## MnCo2Zn in Imm2
DFT (r2SCAN) results
magnetisation: 1.65 T
spin polarisation at Fermi level: -22 %

## KNaPo in Pnma
r2SCAN+rVV10 results
mean electron effective mass: 0.18 m_e